DFT results

Formula  Symmetry  Case  Functional  Computed band-gap energy [eV]  experimental value
MgO  Fm-3m, No. 225  ε_biax = -0.8% in the (111) plane  HSE06@PBE  6.4  unstrained MgO (rock salt, Fm-3m): band gap = 7.7 eV
CuAu-type Ga0.5In0.5P  -  ε_biax = +1.6% in the (001) plane  HSE06@PBE  1.7  unstrained Ga0.5In0.5P (alloy, F-43m): band gap = 1.92 eV (298 K, totally disordered alloy, near 1:1 Ga:In)
ordered Sn0.5Ge0.5TiO4  P3, No. 143  at 6 GPa  GLLB-SC  6.6  -
Ga2InAs3  Imm2, No. 44  -  r2SCAN  0.5  -
NbOCl3  P42/mnm  -3.6% biaxial strain in the (001) plane  r2SCAN+D3(BJ)  2.7  -
Ti2ZrGeO8  P2, No. 3  -1.5% [010] uniaxial strain  GLLB-SC  5.0  -
HfO2  Pca2_1, No. 29  ε_biax = +3% in the (001) plane  LDA  4.3  unstrained HfO2 (phase not stated): band gap = 5.8 eV (approximate value)
Pb2F3Cl  R3m  -  HSE06@PBE  5.0  -